First-principles data

[PET-MAD-S 1.6+D3(BJ) (machine-learned potential)] AsP3Te6 (Cm, No. 8): formation energy = 0.09 eV per atom
[LDA] Al3PtBa (I4mm, No. 107): formation energy = -0.61 eV per atom
[rev-vdW-DF2] In2AgSbTe2 (I-4m2, No. 119): formation energy = -0.22 eV per atom
[WC] RbKZn2Sb2 (P-3m1): formation energy = -0.37 eV per atom
[LDA] Cu4Ni2PtRh (Fmm2, No. 42) (remark: doubtful: it includes the strain energy of another functional's geometry): formation energy = 0.03 eV per atom
[r2SCAN+rVV10] MgGeAs2O8 (C2/m): formation energy = -1.78 eV per atom
[r2SCAN] AlWS4 (P2_1/c, No. 14): formation energy = -0.70 eV per atom
[WC] Ti2Si (P-62m, No. 189) (remark: doubtful: it includes the strain energy of another functional's geometry): formation energy = -0.73 eV per atom
[RPA@PBEsol] TiN (P-6m2, No. 187) (remark: doubtful: it includes the strain energy of another functional's geometry): formation energy = -1.39 eV per atom; vs experimental value: TiN (B1, Fm-3m): formation enthalpy = -336.2 kJ/mol (298 K)
[BEEF-vdW] TiZrHfSe6 (P312, No. 149): formation energy = -1.24 eV per atom
[r2SCAN+D3(BJ)] ZnCdMg2O4 (I-42m, No. 121): formation energy = -2.13 eV per atom
[vdW-DF3-opt2] Sc2AsPSe8 (C2): formation energy = -0.61 eV per atom
[SOGGA] Y5Ge2O12 (C2/m, No. 12): formation energy = -2.98 eV per atom
[PET-MAD-S 1.6 (machine-learned potential)] Pt4MoTa (Pmmm, No. 47): formation energy = -0.58 eV per atom
[r2SCAN] PtZrGe (F-43m, No. 216): formation energy = -1.14 eV per atom
[LDA] ZrHf3N (Pm-3m, No. 221): formation energy = -0.91 eV per atom